Computed values

Formula; System; Theory; Remark; Infrared band strength per cell for out-of-plane polarisation [km/mol]
H-passivated Si(001)-2×1; "band of the twist of GeH2 bonded to two Si (mixed with the wag of GeH2 bonded to two Si; one mode per cell) at the reacting site before the step H* + H* → H2(g) (with both atoms from the first of two neighbouring top atoms that aren't dimerised (SiH-H and GeH-H); each site atom also has an outer H), cell covering 2.4 square nanometres"; DFT-PBEsol; not checked against measurements; 0.0
α-cristobalite SiO2(101) with 4.9 single silanols per nm²; band of the torsion of OH bonded to Si (one mode per cell) at the reacting site before the step O-HfCl3* + NH3 → O-HfCl2(NH2)* + HCl (earlier: HfCl4 binds at O-H and loses Cl as HCl), 1.6 nm² cell; r2SCAN+rVV10; not checked against measurements; 3.4